First-principles data

ωB97M-V//ωB97X-D3(BJ) gives the gas-phase dissociation SiH3(iBu)⁺ → SiH3⁺ + iBu (remark: not checked against measurements) a 0 K dissociation energy of 2.13 eV. ωB97M-V//ωB97X-D3(BJ) predicts that HfS2⁺ → HfS⁺ + S (gas phase) (remark: not checked against measurements) has a 0 K dissociation energy of 3.96 eV. ωB97M-V//ωB97X-D3(BJ) gives the gas-phase dissociation Ru(allyl)(CO)⁺ → Ru(CO) + allyl⁺ (remark: not checked against measurements) a 0 K dissociation energy of 3.89 eV. ωB97M-V//ωB97X-D3(BJ) predicts that the gas-phase dissociation YCp⁺ → Y + Cp⁺ (remark: not checked against measurements; an atom's spin-orbit lowering may be too small) has a 0 K dissociation energy of 6.82 eV.